PBEsol on HSE06 geometries predicts that the Cuᵢ-Ca_Hf complex in m-hafnium(IV) oxide (charge 0, spin 1/2, about C1 symmetry, nucleus: Ca with 7 O at 2.19 to 2.40 Å and 1 Cu at 2.52 Å, part of the defect, 2.52 Å from the atom with the most spin) has a ⁴³Ca quadrupolar coupling constant CQ of 1.30 MHz and a spin-up minus spin-down electron count in the atom's Voronoi cell of -0.003 electrons.
HISS gives the Fᵢ-Hf_Si complex in quartz (silicon(IV) oxide) in P3₂21 (total spin moment of 1 μB in the 0 charge state and 0 μB in the -1 charge state, with a metastable structure in the -1 charge state) (remark: such barriers missed their lab check, and real ones can be far lower) a height of the crossing point above the initial-state minimum in the configuration coordinate diagram, electron capture at q = 0 of 1.87 eV and a ΔEb for h⁺ capture (Marcus), initial charge state -1 of 0.05 eV.
r2SCAN meta-GGA gives an ordered alloy with Se substituting for 1 of 16 Si atoms in elemental silicon in Fd3̄m (neutral Si₁₅Se supercell, space group R3m, (111)[112̄] shear, all other stress components relaxed) (remark: the cell distorts with no load, and only one orientation of that was followed; a metastable form, as the cell has a lower one with no load) a ΔV/V0 at shear strain γ = 11.8% of -0.3 %.